1. C49 ZrSi₂(100) surface, film thickness 9.2 Å: HSE12s (remark: doubtful: it includes the strain energy of another functional's geometry) γ_surf 2.13 J/m²